DFT results

bare TiN(100), H2 adsorbed on a full inhibitor layer of 1,3-dimethylimidazol-2-ylidene (bound by IMe → C5H7N2* + ½ H2; 3.4 per nm²), 1.78 nm² cell, gas at 10 Pa by transition-state theory on rev-vdW-DF2//r2SCAN+rVV10 (remark: r2SCAN+rVV10 missed its lab check on layers' densities and losses) -> log10 of the fractional coverage of physisorbed or chemisorbed intact molecules in equilibrium with the gas at 250 °C, not counting reactions -7.8
non-crystalline HfO2 with 6.7 surface OH groups per square nanometer, Ge2H6 adsorbed, 1.19 nm² cell, gas at 10 Pa by transition-state theory on HSE06-D3(BJ)//r2SCAN+rVV10 (remark: not checked against measurements; one patch of a glass that a learned potential made) -> log10 of the fractional coverage of physisorbed or chemisorbed intact molecules in equilibrium with the gas at 250 °C, not counting reactions -4.3
bare Cu(111), triisobutylaluminium adsorbed, 1.48 nm² cell, gas at 10 Pa by transition-state theory on r2SCAN+rVV10 -> log10 of the fractional coverage of physisorbed or chemisorbed intact molecules in equilibrium with the gas at 250 °C, not counting reactions 0.0
non-crystalline SiO2 with 4.1 surface OH groups per square nanometer, tricarbonyl(trimethylenemethane)ruthenium adsorbed on a full inhibitor layer of phenol (bound by phenol + OH* → C6H5O* + H2O; 4.1 per nm²), 1.45 nm² cell, gas at 10 Pa by transition-state theory on rev-vdW-DF2//r2SCAN+rVV10 (remark: not checked against measurements; one patch of a glass that a learned potential made; the slab has a lower form; with estimated vibrations) -> log10 of the fractional coverage of physisorbed or chemisorbed intact molecules in equilibrium with the gas at 250 °C, not counting reactions -10.2
W(110) with a (2×1) overlayer of 0.5 ML O in threefold hollow sites, MoOCl4 adsorbed, 1.13 nm² cell, gas at 10 Pa by transition-state theory on r2SCAN+rVV10 (remark: not checked against measurements; a structure isn't fully relaxed; includes a rearrangement of the surface) -> log10 of the fractional coverage of physisorbed or chemisorbed intact molecules in equilibrium with the gas at 250 °C, not counting reactions 0.0
hydroxylated monoclinic ZrO2 (-111) surface with a bridging OH density of 4.5 nm⁻², tricarbonyl(cycloheptatriene)molybdenum adsorbed, 1.33 nm² cell, gas at 10 Pa by transition-state theory on optB88-vdW//r2SCAN+rVV10 (remark: not checked against measurements; a lower, reacted state exists; includes a rearrangement of the surface) -> log10 of the fractional coverage of physisorbed or chemisorbed intact molecules in equilibrium with the gas at 250 °C, not counting reactions -4.9
bare Ru(0001), H2 adsorbed on a full inhibitor layer of diethyl sulfide (bound by Et2S → C2H5S* + C2H5*; 2.5 per nm²), 1.57 nm² cell, gas at 10 Pa by transition-state theory on optB88-vdW//r2SCAN+rVV10 (remark: r2SCAN+rVV10 missed its lab check on layers' densities and losses; a bond of the adsorbed molecule is much longer than in the gas; the reference surface relaxed to a lower form) -> log10 of the fractional coverage of physisorbed or chemisorbed intact molecules in equilibrium with the gas at 250 °C, not counting reactions -7.1